Simulation summary

Ta<sub>2</sub>WMoSe<sub>8</sub> (P3m1), vanadium-for-tantalum substitution (site 2 of 2), 1-in-6 replacement; r²SCAN+D3(BJ) (remark: doubtful: it includes the strain energy of another functional's geometry); energy of substitution: -0.05 eV